Nb5Te4 in I4/m; LDA; incompressibility: 108 GPa
Ga4CdSb4Te in R3m; r2SCAN; rigidity modulus: 29 GPa; modulus of elasticity in tension: 73 GPa
SnHgCu2Te3S in Cm; HSE06; calculated direct gap E_g^dir: 0.43 eV
ZnZr2 in I4/mmm; r2SCAN+rVV10; net spin moment: 0.00 μ_B/atom
(101)-oriented In2Tm13 surface in P-1; r2SCAN; electron work function: 3.19 eV
TiMn2O6 in P-31m; r2SCAN; rigidity modulus: 137 GPa; modulus of elasticity in tension: 348 GPa
ScSbTe3 in P21/m; DD-RSH-CAM with spin-orbit coupling; calculated bandgap difference (lowest direct − fundamental, DD-RSH-CAM): 0.33 eV
Ta5Ti in P21/m; r2SCAN; crystallographic density D_x: 14.75 g cm⁻³; energy relative to the most stable decomposition products: 44 meV per atom; crystal binding energy relative to isolated atoms: 7.37 eV/atom; total DOS at the Fermi energy: 1.41 per eV per atom
Mo4W in C2/m; r2SCAN; crystallographic density D_x: 12.01 g cm⁻³; energy relative to the most stable decomposition products: 3 meV per atom; crystal binding energy relative to isolated atoms: 6.10 eV/atom; total DOS at the Fermi energy: 0.52 per eV per atom
Sc4Mg3 in I4/mmm; r2SCAN+rVV10; average volume per atom: 23.4 Å^3/atom
ZrHf3N in Cm; LDA; crystallographic density D_x: 11.98 g cm⁻³; energy relative to the most stable decomposition products: 50 meV per atom; total DOS at the Fermi energy: 0.44 per eV per atom
CoCu2HoBa2O7 in Pmmm, Cu interstitial (Cu_i); r2SCAN+U (remark: 4f moments left out); E_b of one added Cu atom: -1.28 eV; excess volume of the cell with one added Cu atom over the pristine cell: 30.4 Å³; net spin moment change of the simulation cell after inserting one copper atom: 1 μ_B
AgCuAl2O4 in P-6m2; r2SCAN+rVV10; rigidity modulus: 71 GPa; modulus of elasticity in tension: 189 GPa
(100)-oriented Al5As3Se3 surface in Pmm2; r2SCAN; γ_surf: 0.69 J/m^2
WLa2SrO7 in P21/c; r2SCAN; incompressibility: 106 GPa
NaGeBO4 in I-4; HSE06; calculated direct gap E_g^dir: 6.86 eV; crystallographic density D_x: 3.53 g cm⁻³; energy relative to the most stable decomposition products: 3 meV per atom